GGA-PBEsol gives TaTiN$_2$ in P$\bar{3}$m1 (at a pressure of 15 GPa) a cell volume per atom of 9.7 A^3/atom.